Computed values

At the transition-state theory on rev-vdW-DF2//r²SCAN+rVV10 level, the reaction O-H* + Ru(EtCp)(dmpd) → O-Ru(EtCp)* + Hdmpd (Ru(EtCp)(dmpd) = (2,4-dimethylpentadienyl)(ethylcyclopentadienyl)ruthenium) at a full inhibitor layer of bis(dimethylamino)dimethylsilane (bound by SiMe2(NMe2)2 + H* → SiC4H12N* + C2H7N; 0.7 per nm²) on methylated a-SiO2 slab modeling SiOCH, bearing 2.8 Si-CH3 groups and 1.4 OH groups per nm² (at a gas pressure of 10 Pa, in a 1.45 nm² simulation cell) (remark: not checked against measurements; from a constrained structure, not a true saddle; one patch of a glass that a learned potential made; the slab may have a lower form; the top may be a constrained point on the way into the layer; with estimated vibrations) shows a log10 of the net rate per site in s⁻¹ at 150 °C, ignoring competing reactions of -18.3, a log10 of the net rate per site in s⁻¹ at 250 °C, ignoring competing reactions of -14.0 and a log10 of the net rate per site in s⁻¹ at 350 °C, ignoring competing reactions of -11.7.
At the transition-state theory on HSE06-D3(BJ)//r²SCAN+rVV10 level, the reaction RuCpEt(CO)2 → RuC9H10O2* (in which the surface's Si-N bond parts; RuCpEt(CO)2 = dicarbonyl(cyclopentadienyl)(ethyl)ruthenium) at a full inhibitor layer of acetic acid (bound by AcOH + NH2* → C2H3O2* + NH3; 4.3 per nm²), less one molecule per cell, on amorphous Si3N4 with 4.3 NH2 and 4.3 NH per nm² (1.16 nm² cell, gas at 10 Pa) (remark: not checked against measurements; its edge-sharing tetrahedra may be unusually reactive; one patch of a glass that a learned potential made; the product can fall back, so it assumes a further step that takes 1 s; the slab has a lower form; with estimated vibrations) shows a log10 of the net rate per site in s⁻¹ at 150 °C, ignoring competing reactions of -10.2, a log10 of the net rate per site in s⁻¹ at 250 °C, ignoring competing reactions of -8.9 and a log10 of the net rate per site in s⁻¹ at 350 °C, ignoring competing reactions of -9.3.
According to transition-state theory on optB88-vdW//r²SCAN+rVV10, the reaction [C2F3O2]* + Ru(EtCp)2 → EtCp* + [C2F3O2]Ru(EtCp)* (Ru(EtCp)2 = bis(ethylcyclopentadienyl)ruthenium) at a full inhibitor layer of CF3COOH (bound by CF3COOH → C2O2F3* + ½ H2; 6.3 per nm²), less one molecule per cell, on bare Ru(0001) (1.57 nm² cell, gas at 10 Pa) (remark: not checked against measurements; from a constrained structure, not a true saddle; the final products' energy is unknown; with estimated vibrations) has a log10 of the net rate per site in s⁻¹ at 150 °C, ignoring competing reactions of -55.0, a log10 of the net rate per site in s⁻¹ at 250 °C, ignoring competing reactions of -44.7 and a log10 of the net rate per site in s⁻¹ at 350 °C, ignoring competing reactions of -37.8.
According to transition-state theory on optB88-vdW//r²SCAN+rVV10, the reaction Mo(CO)6 → Mo(CO)5* + CO at a full inhibitor layer of 1,3-dimethylimidazol-2-ylidene (bound by IMe → IMe*; 0.9 per nm²) on a-Al2O3 (7.2 OH/nm²) (at a gas pressure of 10 Pa, in a 1.11 nm² simulation cell) (remark: not checked against measurements; one patch of a glass that a learned potential made; the slab has a lower form; with estimated vibrations) has a log10 of the net rate per site in s⁻¹ at 150 °C, ignoring competing reactions of -1.1, a log10 of the net rate per site in s⁻¹ at 250 °C, ignoring competing reactions of -0.9 and a log10 of the net rate per site in s⁻¹ at 350 °C, ignoring competing reactions of -0.7.
At the transition-state theory on rev-vdW-DF2//r²SCAN+rVV10 level, the reaction Ru(EtCp)2 → Ru(EtCp)* + EtCp* (Ru(EtCp)2 = bis(ethylcyclopentadienyl)ruthenium) at a full inhibitor layer of acetic acid (bound by AcOH → C2H3O2* + ½ H2; 7.4 per nm²), less one molecule per cell, on W(110) (clean surface) (at a gas pressure of 10 Pa, in a 1.48 nm² simulation cell) (remark: not checked against measurements; from a constrained structure, not a true saddle; the final products' energy is unknown; the inhibitors move aside, over an unknown barrier; with estimated vibrations) shows a log10 of the net rate per site in s⁻¹ at 150 °C, ignoring competing reactions of -110.8, a log10 of the net rate per site in s⁻¹ at 250 °C, ignoring competing reactions of -90.0 and a log10 of the net rate per site in s⁻¹ at 350 °C, ignoring competing reactions of -75.8.